| compound | system | method | remark | quadrupole coupling C_Q of ⁷¹Ga [MHz] |
|---|---|---|---|---|
| a-InGaZnO4 (cooling rate 3 K/ps) | Ga atom (bonded to 4 O; 2.54 Å from the defect) at interstitial H (charge +1; as a hydroxyl; nearest metals Ga at 2.5 Å, Ga at 2.5 Å, In at 2.7 Å, In at 2.7 Å and In at 3.0 Å) | LAK on r2SCAN geometries | such values missed their lab check; a learned potential made the glass | 21.4 |